DFT results

We ran LAK + Landauer transport on asymmetric Σ23 high-angle grain boundary of bcc Mo, (5 1̄4 3)/(5̄ 1̄3 6), 40.5°, hosting an C interstitial (MLFF-screened site, rank 2 out of 82 counting from the most stable, areal solute concentration 0.66 atoms/nm²) (remark: the same calculation in r2SCAN missed its lab check on pure metals' clean boundaries) and found that its ΔRA relative to the clean boundary is 0.080 fΩ m², its resistance–area product (RA) is 1.06 fΩ m², its mean electron reflectivity seen from the (5 1̄4 3) grain is 55.7 %, its mean electron reflectivity seen from the (5̄ 1̄3 6) grain is 54.9 % and its Landauer conductance per unit area is 0.5240 ×10¹⁵ S/m².
We ran PBEsol ΔSCF on HSE06 geometries on the mean line of the regular Si atoms inside the amorphous HfSiO4 in a stack of HfSiO₄/Si(001) interface (remark: one small model of the interface; the frozen core made Si's shifts 12% too large in test molecules; includes this model's interface dipole) and found that its Si 2p core-level shift with respect to the mean binding energy in the silicon interior is 3.10 eV.
When the gas-phase dissociative electron attachment e⁻ + LaHCl2 → LaHCl⁻ + Cl is calculated with PBE0-D3(BJ)//ωB97X-D3(BJ) (remark: not checked against measurements), the thermodynamic energy threshold E_thr at 0 K is 4.33 eV.
We ran ωB97M-V without VV10//ωB97X-D3(BJ) on gaseous Rh(NH2)3 (name: triamidorhodium) (remark: not checked against measurements) and found that its mean static electronic polarisability is 10.7 Å3.
We ran PBEsol on r2SCAN+rVV10 geometries on a free-standing HfO₂ slab (parent phase: tetragonal P42/nmc, orientation: (101), cation layers: 6) (indexed on a 3.6 × 3.6 × 5.2 Å cell, bare, doped with 1 Al for Hf and 1 interstitial H per 45 Å² cell, dopants in the outermost cation layer) (remark: not checked against measurements; includes the doped film's leaving its phase) and found that its energy of solution of aluminum from corundum and H₂O, forming monoclinic HfO₂ is -0.975 eV per Al and its change in vacuum-level offset upon doping (face nearer the dopants minus far face) is -2.56 eV.
When F on O's site in amorphous In-Ga oxide (In:Ga = 1:5) (at an O site originally bonded to Ga at 1.85 Å, Ga at 1.87 Å, Ga at 1.95 Å) is calculated with HISS (remark: a learned potential made the glass; not checked against measurements; one site in one model; may include the glass's own relaxation; the ion has left its site, so it's more like an interstitial near a neutral vacancy), the (+1/-1) CTL below the CBM is -0.12 eV.
We ran CCSD(T)//ωB97X-D3(BJ) on gaseous MgFCl (name: chlorofluoromagnesium) and found that its vertical IE is 11.84 eV.
When single Re atom on freestanding pristine monolayer 1H-MoTe₂ is calculated with rev-vdW-DF2 on r2SCAN+rVV10 geometries (remark: not checked against measurements), the Eb for penetration through the sheet, from the most stable site is 3.64 eV.
When the band of the skeletal bend at B bonded to two Cl and Si (mixed with the skeletal bend at Si bonded to B and three Si; motion of the slab's own bonds; one mode per cell) at the reacting site after the step Si-H* + BCl3 → Si-BCl2* + HCl on H-terminated Si(100)-(2×1) (one H per dimer atom) (cell area 1.2 nm²) is calculated with r2SCAN+rVV10 (remark: not checked against measurements; this method's intensities are noisy on Si and Ge, and weak ones by twofold or more; the product may have lower forms; less sure, as it couples to atoms that were held), the absolute IR intensity A per cell (E-field perpendicular to the surface) is 0.1 km/mol.
We ran r2SCAN-D4//ωB97X-D3(BJ) on Pt(CH₂CHCH₂)₂ + SiH₂Cl₂ → Pt(CH₂CHCH₂)Cl + SiH₂ClCH₂CHCH₂ (gas-phase ligand exchange) (remark: not checked against measurements) and found that its enthalpy change at 298 K from the separated reactants to the singlet activated complex of step 1 of 2 is 75.2 kJ/mol.
We ran PBE0-D3(BJ)//ωB97X-D3(BJ) on the polar dissociation of an isolated PtO(OH) molecule to Pt(OH)⁺ and O⁻ by electron impact (remark: not checked against measurements) and found that its thermodynamic energy threshold E_thr at 0 K is 12.09 eV.
We ran harmonic transition-state theory on r2SCAN+rVV10//rev-vdW-DF2 on NH₂(ads) → NH(ads) + H(ads) on CoSi(100) with mixed Co/Si termination (remark: the same calculation in rev-vdW-DF2 missed its lab check on barriers; the energy of spin polarization is rev-vdW-DF2's; the slab's lower magnetic state isn't used) and found that its log10 of the forward rate constant in s⁻¹ at 200 °C is -2.0, its log10 of the forward rate constant in s⁻¹ at 300 °C is 0.7 and its log10 of the forward rate constant in s⁻¹ at 400 °C is 2.7.
We ran rev-vdW-DF2//r2SCAN+rVV10 on tricarbonyl(trimethylenemethane)ruthenium adsorbed on a full inhibitor layer of acetic acid (bound by AcOH → C2H3O2* + ½ H2; 7.6 per nm²), less one molecule per cell, on bare Ru(0001) (1.57 nm² cell) (remark: not checked against measurements; the inhibitors move aside, over an unknown barrier) and found that its energy of molecular adsorption, with negative values meaning bound is -0.32 eV.
We ran r2SCAN+rVV10 on an unsupported (001) nanosheet comprising 4 cationic layers of orthorhombic Pca21-ZrO₂ (polar along c, both faces bare and identified by their as-cleaved polarity) (remark: not checked against measurements; the film left that phase as it relaxed, and what it became depends on the search; the k-mesh can miss a band edge) and found that its ionization energy I at the face with positive polarization charge is 7.36 eV, its ionisation energy at the polarisation's negative face is 7.36 eV, its EA of the positively polarized surface is 3.38 eV, its electron affinity χ of the negatively poled surface is 3.38 eV and its calculated energy band gap (counting any surface states) is 3.99 eV.
We ran LAK on LiPdH (lithium palladium hydride) in #123 (r²SCAN geometry) and found that its vF (Fermi-surface average) is 10.3 ×10⁵ m/s.
When Si3Ge (P-4m2) with P on 0.694% of the Si sites (2.5×10²⁰ cm⁻³) (ordered alloy, periodic array of neutral dopants, site beside 4 Si, at the undoped r2SCAN lattice, site symmetry -42m, no spin-orbit coupling) is calculated with DFT (r2SCAN) (remark: not checked against measurements; another form is close in energy, and other methods may prefer it), the energy of the conduction valley at 0.33 of the way from Γ to Z relative to the band edge (undoped host) is 0.189 eV and the change on doping in the energy of the conduction valley at 0.33 of the way from Γ to Z relative to the band edge is -0.018 eV.
When the reaction O-H* + Hf(MeCp)2Me2 → O-Hf(MeCp)Me2* + MeCpH (Hf(MeCp)2Me2 = dimethylbis(methylcyclopentadienyl)hafnium) on amorphous Al2O3 with 7.2 OH per nm² (2.22 nm² cell) is calculated with r2SCAN+rVV10 (remark: not checked against measurements; one patch of a glass that a learned potential made; the slab has a lower form), the reaction energy from the separated reactants to the adsorbed products is -0.94 eV, the energy of the separated products relative to the separated reactants is -0.30 eV and the energy of desorption of the volatile product is 0.63 eV.
When the etch step (*Ge)(*GeH)(*Si)Si(OH) + HF(g) + H2O(g) → (*Ge)(*GeH)SiF(OH) + *SiH + H2O(g) (HF breaking the Si-Si back bond, with H2O as the proton's relay) on (100) surface of Si₀.₅Ge₀.₅ whose dimers each carry OH on silicon and H on germanium, on alternate sides of the row (Si site, nearest neighbors before the step: O 1.66 Å, Si 2.36 Å, Ge 2.40 Å, Ge 2.47 Å, bond broken: 2.36 Å, cell area: 1.22 nm²) is calculated with HSE06-D3(BJ)//r2SCAN+rVV10 (remark: its k-points omit Γ, so the gap may be too wide; one random arrangement of the alloy), the calculated E_gap (thin slab, incl. surface states, before reaction) is 1.89 eV, the highest occupied level of the slab relative to the vacuum level before reaction is -4.99 eV and the vacuum-aligned LUMO level of the starting slab is -3.10 eV.
We ran rev-vdW-DF2 on atomic Br adsorbed on Mo/N-terminated β-Mo2N(001) and found that its nearest surface Mo distance from adsorbate Br is 2.86 Å.
When Ba on Hf's site next to C on O's site in monoclinic HfO2 in P21/c (charge +2, at a 3-fold site of O, C1 symmetry, local vibrational mode: the highest of 3, mainly a stretch of O-C) is calculated with DFT (r2SCAN) (remark: its lab check passed, but had no case like this; the structure may be metastable in r2SCAN), the mode frequency (harmonic) is 1333 cm-1, the ω_harm (¹²C → ¹³C at the defect's C) is 1302 cm-1 and the harmonic vibrational frequency with ¹⁸O substituted for ¹⁶O at an O site 1.29 Å from the defect C atom is 1307 cm-1.
We ran PBE0-D3(BJ) on the gas-phase reaction SnH3(NEt2) → SnH3 + NEt2 and found that its interatomic distance from tin to the nitrogen atom of the leaving ligand in the reactant is 2.038 Å, its overall Wiberg-Mayer bond order between the leaving ligand and the rest of the complex is 0.82, its relaxed force constant of the bond that breaks is 257 N/m, its Σq_Bader over the atoms of the leaving ligand, reactant state is -0.53 e and its De to unrelaxed fragments is 258 kJ/mol.
When an O atom (neighbours Zn at 1.93 Å (which has 4 O), Zn at 1.98 Å (4 O), Zn at 2.00 Å (5 O), Zn at 2.18 Å (5 O)) in amorphous In-Zn oxide (In:Zn = 1:3) (defect-free, quenched sample 2, 1 eV broadening, energy scale calibrated to ZnO's measured peak) is calculated with LAK with a full core hole on r2SCAN geometries (remark: such values missed their lab check; a learned potential made the glass), the onset energy of the oxygen K-edge NEXAFS spectrum at the 0.25 Mb level is 531.80 eV, the spectral centroid Ec of the oxygen K-edge absorption in the range 528 to 548 eV is 538.35 eV, the energy position of peak 1 of 2 in the O K-edge X-ray absorption near-edge structure is 535.1 eV and the O K-edge absorption peak energy (2nd of 2 peaks) is 536.8 eV.
When the gas-phase dissociative ionization e⁻ + BBr3(NCMe) → BBr2(NCMe) + Br⁺ + 2 e⁻ (NCMe: acetonitrile) is calculated with B2GP-PLYP-D3(BJ)//ωB97X-D3(BJ) (remark: not checked against measurements), the thermodynamic energy threshold E_thr at 0 K is 14.63 eV.
We ran transition-state theory on rev-vdW-DF2//r2SCAN+rVV10 on the reaction Ru(tmm)(CO)3 → Ru(tmm)(CO)2* + CO (Ru(tmm)(CO)3 = tricarbonyl(trimethylenemethane)ruthenium) at a full inhibitor layer of bis(dimethylamino)dimethylsilane (bound by SiMe2(NMe2)2 + H* → SiC4H12N* + C2H7N; 1.9 per nm²), less one molecule per cell, on model Ru native oxide: disordered RuO₂ overlayer on Ru(0001), 3.8 OH per nm² (1.57 nm² surface unit cell, gas-phase pressure of 10 Pa) (remark: not checked against measurements; an unconfirmed saddle; its electronic state is in doubt; one patch of a glass that a learned potential made; with estimated vibrations) and found that its decadic logarithm of the rate coefficient in s⁻¹ for reaction out of the adsorbed state at 250 °C is -2.0.
We ran DFT-PBEsol on Ag at the Σ17 (410)[001] symmetric tilt grain boundary in fcc Cu (1.26 at/nm² of solute) (remark: the same calculation in r2SCAN missed its lab check) and found that its solute segregation energy from its most stable site in bulk Cu to the most favourable segregation site (negative for exothermic segregation) is -0.84 eV.
We ran ωB97M-V//ωB97X-D3(BJ) on the gas-phase dissociation BMeBr2⁺ → BBr2⁺ + CH3 (remark: not checked against measurements) and found that its dissociation energy at 0 K is 1.50 eV.
We ran hybrid DFT (HSE06) on tetragonal (P42/nmc) HfO₂ co-doped with 3.12 at.% La and 3.12 at.% Ta (cation basis) (no applied stress, one SQS realization with cell contents Hf₃₀LaTaO₆₄) (remark: not checked against measurements; the tetragonal cell is distorted, and is tetragonal only on average) and found that its shortest axis of the pseudocubic unit cell is 5.087 Å, its intermediate-length cell edge in the pseudocubic setting is 5.092 Å and its largest pseudocubic lattice parameter is 5.226 Å.
We ran PBE0-D3(BJ)//ωB97X-D3(BJ) on the gas-phase ion-pair formation e⁻ + GeMe2(NMe2) → GeMe2⁺ + NMe2⁻ + e⁻ (remark: not checked against measurements) and found that its thermodynamic energy threshold E_thr at 0 K is 9.37 eV.
When the reaction Si-CH3 + H2O → Si-OH + CH4 of one molecule with one Si-CH3 bond in Si₃₀C₁₀O₅₅H₃₀ supercell representing OSG (SiCOH) with 1 terminal methyl per 3 Si (reactant state with the molecule at one bond selected as typical: 1.83 Å long, 3 O and 1 C on the attacked Si, 3 H and 1 Si on the outgoing C, whose other bonds lie at 110°, 111° and 111° to it) is calculated with r2SCAN+rVV10 (remark: the glass is a bond-switching model), the Bader charge on the attacked Si atom is 3.15 e, the Bader charge q(C) of the leaving atom is -0.78 e, the Bader charge on the O atom of the molecule is -1.23 e and the Bader charge of the transferred hydrogen is 0.60 e.
When the P2 adsorbate on the Al/Sc-terminated Al₃Sc(111) facet is calculated with rev-vdW-DF2, the nearest surface Al distance from adsorbate P is 2.42 Å, the nearest surface Sc distance from adsorbate P is 2.64 Å and the P–P bond length in the adsorbate is 2.29 Å.
We ran ωB97M-V//ωB97X-D3(BJ) on the gas-phase dissociative ionization e⁻ + SiCl3(acac) → SiCl2(acac)⁺ + Cl + 2 e⁻ (acac: acetylacetonato) (remark: not checked against measurements) and found that its thermodynamic energy threshold E_thr at 0 K is 8.94 eV.
We ran ωB97M-V//r2SCAN+rVV10 on adsorbed Cl₂ on an isolated S-deficient MoS₂ monolayer, one out of every 16 upper-face S atoms being absent (molecular adsorption, coverage 0.72 nm⁻²) (remark: not checked against measurements; at best metastable, as a reacted form is lower in r2SCAN+rVV10) and found that its adsorption energy (negative if bound) is -0.16 eV.